Computed values

* gas-phase reaction In(NEtMe)3 → InH(NEtMe)2 + MeN=CHMe: ωB97M(2)//PBE0-D3(BJ) (remark: not checked against measurements) one-step enthalpic barrier at 298 K 139.7 kJ/mol
* gas-phase protolysis CoCp(CO)2 + N2H4 → Co(NH2NH)(CO)2 + CpH: PW6B95-D3(BJ)//ωB97X-D3(BJ) (remark: the same calculation in ωB97M-V missed its lab check on activation energies) ΔH‡ (298 K, singlet path, vs. separated reactants) 154.6 kJ/mol
* gas-phase protolysis MoCp(CO)2(NO) + HI → MoI(CO)2(NO) + CpH: r2SCAN-D4//ωB97X-D3(BJ) (remark: the same calculation in ωB97M-V missed its lab check on activation energies; the saddle lies below the separated products) ΔH‡ (298 K, singlet path, vs. separated reactants) 74.0 kJ/mol
* the gas-phase reaction Se(NEtMe)2 → Se(NHMe)(NEtMe) + C2H4: ωB97M(2)//PBE0-D3(BJ) (remark: not checked against measurements) one-step enthalpic barrier at 298 K 271.2 kJ/mol
* gas-phase reaction Ga(OiPr) → Ga(OH) + propene: PBE0-D3(BJ) (remark: not checked against measurements) one-step enthalpic barrier at 298 K 256.6 kJ/mol, single-step entropy of activation, ΔS‡, at 298 K and 1 bar 6 J/(mol K)
* gas-phase reaction Al(NEt2)3 + H2S → Al(NEt2)2(SH) + HNEt2: PBE0-D3(BJ) (remark: not checked against measurements; the reactants first form a complex; the barrier from the reactants' complex may be much higher) one-step activation enthalpy at 298 K relative to the separated reactants -23.9 kJ/mol, single-step activation entropy from isolated reactants at T = 298 K, p = 1 bar -162 J/(mol K)
* gas-phase oxidative addition Ru(cymene) + H2O → RuH(cymene)(OH), cymene: p-cymene: PW6B95-D3(BJ)//ωB97X-D3(BJ) (ωB97X-V for some structures) (remark: the same calculation in ωB97M-V missed its lab check on activation energies) ΔH‡ (298 K, singlet path, vs. separated reactants) 21.3 kJ/mol
* the gas-phase reaction Co(MeCp)(C2H4)2 + NH3 → Co(NH2)(C2H4)2 + MeCpH: r2SCAN-D4//PBE0-D3(BJ) (remark: not checked against measurements; the products need a change of spin; the barrier from the reactants' complex may be much higher) one-step activation enthalpy at 298 K relative to the separated reactants 202.5 kJ/mol
* RhCl(CO)2 + HI → RhHClI(CO)2 (gas phase, oxidative addition): CCSD(T)//ωB97X-D3(BJ) (remark: the same calculation in ωB97M-V missed its lab check on activation energies; its basis overbinds saddles with such heavy atoms, so the barrier is probably too low) ΔH‡ (298 K, singlet path, vs. separated reactants) -59.5 kJ/mol
* the gas-phase reaction Al(N(CH3)2)2(dmap) → Al(CH3N(CH3)CH2CH(CH2)O)(N(CH3)2) + HN(CH3)2, dmap: 1-dimethylamino-2-propoxide: optB88-vdW//PBE0-D3(BJ) (remark: the same calculation in ωB97M-V missed its lab check on main-group barriers) enthalpy barrier at 298 K for one step 205.4 kJ/mol
* gas-phase reaction TeH(hmds) → Te + SiMe3(NHSiMe3), hmds: bis(trimethylsilyl)amido: ωB97M-V//PBE0-D3(BJ) (remark: not checked against measurements; the products need a change of spin) one-step enthalpic barrier at 298 K 146.2 kJ/mol, ΔG‡ (298 K, 1 bar), one step 147 kJ/mol, ΔG‡ (500 K, 1 bar), one step 148 kJ/mol, ΔG‡ (700 K, 1 bar), one step 149 kJ/mol
* gas-phase ligand exchange WH2Cp2 + Al(CH3)2Cl → WHCp2Cl + AlH(CH3)2: r2SCAN-D4//ωB97X-D3(BJ) (remark: not checked against measurements; the saddle lies below the separated products) ΔH‡ (298 K, singlet path, vs. separated reactants) 95.8 kJ/mol
* gas-phase reaction SbBr3 + NH3 → SbBr2(NH2) + HBr: ωB97M(2)//ωB97M-V (remark: not checked against measurements; the saddle lies below the separated products; the barrier from the reactants' complex may be much higher) one-step activation enthalpy at 298 K relative to the separated reactants 54.9 kJ/mol
* the gas-phase reaction Hf(CH3O)(MeCp)2(CH3) → Hf(HCHO)(MeCp)2 + CH4: RPBE//PBE0-D3(BJ) (remark: the same calculation in ωB97M-V missed its lab check on main-group barriers) enthalpy barrier at 298 K for one step 147.2 kJ/mol
* the gas-phase ligand exchange AlF3 + SiH2I2 → AlF2I + SiH2FI: CCSD(T)//ωB97X-D3(BJ) (remark: not checked against measurements; its basis overbinds saddles with such heavy atoms, so the barrier is probably too low) ΔH‡ (298 K, singlet path, vs. separated reactants) -1.8 kJ/mol
* gas-phase reaction Ni(Me-amd)2 → Ni(Me-amd)(CH3) + CH3NCNCH3, Me-amd: N,N'-dimethylacetamidinate: r2SCAN-D4//PBE0-D3(BJ) (remark: the same calculation in ωB97M-V missed its lab check on main-group barriers; the saddle lies below the separated products; a bond opens before this saddle, over an unknown barrier; the products need a change of spin) enthalpy barrier at 298 K for one step 190.6 kJ/mol